First-principles data

At the transition-state theory on rev-vdW-DF2//r2SCAN+rVV10 level, the reaction N-H* + RuO4 → N-RuO3(OH)* on β-Si₃N₄(0001) slab with coverages of 6.0 nm⁻² for Si-H and 6.0 nm⁻² for NH (1.50 nm² cell, gas at 10 Pa) (remark: this method missed its lab check on sticking probabilities; an electron probably moves on adsorption; with estimated vibrations) shows a log10[k(250 °C)/s⁻¹] for the adsorbed precursor state reacting of -3.9.

According to transition-state theory on HSE06-D3(BJ)//r2SCAN+rVV10, the reaction RuCpEt(CO)2 → Ru(C5H5)Et(CO)* + CO (RuCpEt(CO)2 = dicarbonyl(cyclopentadienyl)(ethyl)ruthenium) at a full inhibitor layer of bis(dimethylamino)dimethylsilane (bound by SiMe2(NMe2)2 + H* → SiC4H12N* + C2H7N; 0.7 per nm²) on amorphous SiO₂ with a methylated surface, used as a model of SiOCH, having 2.8 Si-CH₃ and 1.4 OH per square nanometer (1.45 nm² cell, gas at 10 Pa) (remark: not checked against measurements; from a constrained structure, not a true saddle; one patch of a glass that a learned potential made; the slab may have a lower form; with estimated vibrations) has a log10[k(250 °C)/s⁻¹] for the adsorbed precursor state reacting of -15.6.

At the transition-state theory on rev-vdW-DF2//r2SCAN+rVV10 level, the reaction [C5H14NSi]* + HfI4 → I* + [C5H14NSi]HfI3* at a full inhibitor layer of (dimethylamino)trimethylsilane (bound by SiMe3(NMe2) → SiC5H14N* + ½ H2; 2.0 per nm²) on clean tungsten (110) surface (1.48 nm² cell, gas at 10 Pa) (remark: not checked against measurements; the top may be a constrained point on the way into the layer; with estimated vibrations) shows a log10[k(250 °C)/s⁻¹] for the adsorbed precursor state reacting of 1.0.

At the transition-state theory on rev-vdW-DF2//r2SCAN+rVV10 level, the reaction O-H* + Hf(MeCp)2Me(OMe) → O-Hf(MeCp)2(OMe)* + CH4 (Hf(MeCp)2Me(OMe) = methoxo(methyl)bis(methylcyclopentadienyl)hafnium) at a full inhibitor layer of aniline (bound by aniline + OH* → C6H6N* + H2O; 4.2 per nm²), less one molecule per cell, on amorphous HfO₂ surface bearing 6.7 OH groups per nm² (1.19 nm² cell, gas at 10 Pa) (remark: not checked against measurements; a surface atom is drawn up, over an unknown barrier; an unconfirmed saddle; one patch of a glass that a learned potential made; with estimated vibrations) shows a log10[k(250 °C)/s⁻¹] for the adsorbed precursor state reacting of -11.7.

At the transition-state theory on rev-vdW-DF2//r2SCAN+rVV10 level, the reaction [C4H12NSi]* + MoCl5 → Cl* + [C4H12NSi]MoCl4* at a full inhibitor layer of (dimethylamino)trimethylsilane (bound by SiMe3(NMe2) → SiC4H12N* + CH3*; 0.9 per nm²) on bare a-Al₂O₃ (1.11 nm² cell, gas at 10 Pa) (remark: not checked against measurements; from a constrained structure, not a true saddle; one patch of a glass that a learned potential made; the true top may be higher; with estimated vibrations) shows a log10[k(400 °C)/s⁻¹] for the adsorbed precursor state reacting of 0.4.

At the transition-state theory on optB88-vdW//r2SCAN+rVV10 level, the reaction RuCpEt(CO)2 → Ru(C5H5)Et(CO)* + CO* (RuCpEt(CO)2 = dicarbonyl(cyclopentadienyl)(ethyl)ruthenium) at a full inhibitor layer of bis(dimethylamino)dimethylsilane (bound by SiMe2(NMe2)2 → SiC6H17N2* + ½ H2; 1.9 per nm²) on clean ruthenium (0001) surface (1.57 nm² cell, gas at 10 Pa) (remark: not checked against measurements; an unconfirmed saddle; the inhibitors move aside, over an unknown barrier; with estimated vibrations) shows a log10[k(250 °C)/s⁻¹] for the adsorbed precursor state reacting of -2.3.

According to transition-state theory on rev-vdW-DF2//r2SCAN+rVV10, the reaction SiMe(NMe2)3 → C7H20N3Si* + H* (by C-H scission; SiMe(NMe2)3 = tris(dimethylamino)(methyl)silane) on bare Mo(110) (1.12 nm² cell, gas at 10 Pa) (remark: this method missed its lab check on sticking probabilities; with estimated vibrations) has a log10[k(250 °C)/s⁻¹] for the adsorbed precursor state reacting of 10.0.